Calculated properties

TaOFCl monolayer adopting the NbOI$_2$ structure, bridging Cl and F alternating, metals dimerized across Cl, relaxed from a polar start
functional: r2SCAN+rVV10
remark: this method missed its lab check; it has no polar well
chain-axis polar displacement of the metal ions: 0.000 Å

monolayer NbOI$_2$ in the NbOI$_2$-type structure, ε = +4% along the M–O chain direction, halogen-bridged axis held fixed, relaxed from a polar initial structure
functional: DFT (LDA)
remark: the same calculation in r2SCAN+rVV10 missed its lab check
chain-axis polar displacement of the metal ions: 0.188 Å